DFT results

an O vacancy holding one H in amorphous InGaZnO4 of low density (4.75 g/cm³), charge 0, with H bonded to Ga at 1.62 Å, In at 2.19 Å, and 2.70 Å from the nearest O by r²SCAN (remark: a learned potential made the glass) -> QB(H) -0.41 e
Ge (Fd3̄m, No. 227), cleavage through a sheet of interstitial H in the (111) plane, 7.16 H per nm² or 1 per primitive cell of the plane, neutral cell, cut between atomic planes 2.46 Å apart, with H on the relaxed surface after cleaving by r²SCAN -> q_Bader(H) -0.31 e, d_min(H-Ge) 1.543 angstrom, z(H) − z(topmost host atom) 1.54 angstrom, μ(H) 0.00 μB
additional H atom in a-Ti₃₅Si₂₂N₄₃, in one cell, at the most stable site, with nearby atoms Ti 1.82, Ti 1.90, Ti 2.07 Å away by r²SCAN (remark: a learned potential made the glass) -> partial charge on hydrogen from Bader analysis -0.58 e, approximate partial volume of H 1.1 Å3, change in the cell's magnetic moment on adding H 0.07 μB, largest displacement magnitude among host atoms (on Ti) 0.07 angstrom
TiSi₂ (Fddd, No. 70), Hᵢ migration, at the highest saddle for diffusion in three dimensions, H next to 2 Si and 1 Ti by r²SCAN -> q_Bader(H) -0.78 e, hydrogen atomic volume V from Bader partitioning 4.8 Å3
AlTiN₂ (I4₁/amd, No. 141), Hᵢ, most stable site, H next to 2 Ti and 4 N and 2 Al by r²SCAN -> q_Bader(H) -0.34 e, hydrogen atomic volume V from Bader partitioning 2.9 Å3
Ir (Fm-3m), interstitial H, most stable site, H next to 6 Ir by r²SCAN -> q_Bader(H) 0.01 e, hydrogen atomic volume V from Bader partitioning 2.0 Å3
O vacancy filled by one H in amorphous In-Ga-Zn oxide, In:Ga:Zn atomic ratio 2:3:1, charge 0, with H bonded to Ga at 1.63 Å, Ga at 2.00 Å, and 2.41 Å from the nearest O by r²SCAN (remark: a learned potential made the glass) -> QB(H) -0.46 e
O vacancy filled by one H in amorphous In-Ga-Zn oxide, In:Ga:Zn atomic ratio 1:1:4, charge 0, with H bonded to Ga at 1.68 Å, Zn at 1.71 Å, Zn at 2.20 Å, and 2.38 Å from the nearest O by r²SCAN (remark: a learned potential made the glass) -> QB(H) -0.45 e